r²SCAN predicts that manganese(II) hexafluorotitanate (Fm-3m, no. 225) (biaxially strained by -1.5% in the (111) plane) has a magnetic moment per atom of 0.62 μ_B/atom.
PBEsol predicts that MnFe3C4 (Pmm2, no. 25) (keeping the MnFe3B4 lattice) (remark: doubtful: a control may not isolate what it is meant to, or may not be quite as described) has a magnetic moment per atom of 0.30 μ_B/atom.
mBEEF predicts that Sc2MnIr3 (P-3m1, no. 164) has a magnetic moment per atom of 0.74 μ_B/atom.
LDA+SOC predicts that Zr2FeAl3 (P63/mmc, no. 194) (remark: not the ground state; doubtful) has a magnetic moment per atom of 0.00 μ_B/atom.
r²SCAN predicts that Co5AgCu (I4mm, no. 107) has a magnetic moment per atom of 1.33 μ_B/atom.
r2SCAN+D3(BJ) predicts that NiNO2F6 (Cmmm, no. 65) (keeping the PtNO2F6 lattice) has a magnetic moment per atom of 0.10 μ_B/atom.
PBEsol predicts that HfMnAu6 (C2/m) (+1.2% uniaxial strain along [010]) has a magnetic moment per atom of 0.53 μ_B/atom.
PBEsol predicts that hcp cobalt (uniaxial [1-100] strain of -0.8%) has a magnetic moment per atom of 1.55 μ_B/atom. Experimentally, unstrained Co (P63/mmc) has a saturation moment per atom of 1.7 μB (0 K).